First-principles data

hybrid DFT (HSE06) predicts that GaAl3Se2S2Te2 (space group #1) has a volume of 27 Å³ per atom. DFT (r2SCAN) gives the Sr$_{4}$In$_{2}$Ga (10-11) surface (space group R-3m) (4.8 Å slab) a work function of 2.4 eV. MS1 gives a neutral V$_\text{N}$ center in MgHf$_{4}$InN$_{2}$ (space group P-6m2) (32-atom supercell, elemental reference states) (remark: doubtful: it includes the strain energy of another functional's geometry) a formation energy of 4.1 eV. PBEsol+DMFT predicts that a Zn$_\text{Co}$ center (next to 4 Co and 8 Ni) in Co$_{3}$Ni$_{4}$ (space group I4/mmm) (dopant: Zn, 6.67%) has a largest lasting moment of a d shell in the paramagnet of 1.062 μB and a largest instantaneous moment of a d shell of 1.673 μB. r²SCAN+SOC gives a neutral Al$_\text{Ti}$ center in TiMo$_{5}$Al$_{2}$ (space group P-4m2) (32-atom supercell, elemental reference states) (remark: doubtful: it includes the strain energy of another functional's geometry) a formation energy of 1.0 eV. hybrid DFT (HSE06) predicts that an O$_\text{S}$ center in Li$_{2}$PbSnS$_{2}$Se$_{2}$ (space group C2) (1/8 substitution) has a lattice constant a of 10.68 Å, a lattice constant b of 6.729 Å, a lattice constant c of 6.665 Å, a mean distance from the doped site to its 3 nearest neighbours of 1.990 Å and a change in volume per atom of -1.258 %. PBEsol+DMFT predicts that Cr$_{4}$Rh$_{4}$Ni$_{5}$ (space group I4/m) has a largest lasting moment of a d shell in the paramagnet of 0.911 μB, a largest instantaneous moment of a d shell of 2.291 μB and a mass enhancement of the quasiparticles of 1.691. DFT (PBEsol) predicts that a Tl$_\text{Pb}$ center (7-fold site) in ordered Cs$_{0.5}$K$_{1.5}$MgPb (space group Pm) (dopant: Tl, 25%) has a density of states within about 0.4 eV of the Fermi level of 0.530 states/eV per atom. mBEEF predicts that the (010) surface of wolframite-type ScNbO4 (space group P2/c) (17.0 Å film) (remark: doubtful: it includes the strain energy of another functional's geometry) has a surface energy of 0.9 J/m². DFT (r2SCAN) gives Ge substituting for Al (next to 3 Mg and 6 Y) in MgYAl (space group P31m) (1 in 9) a substitution energy of -1.1 eV. DFT (PBEsol) gives Na$_{2}$MgZrSe$_{4}$ (space group P2/m) a mean distance from Na to its 6 nearest neighbours of 2.967 Å. HISS+SOC gives the (100) surface of Ta2RuPt (space group I4/mmm) (8.1 Å film) a work function of 4.6 eV.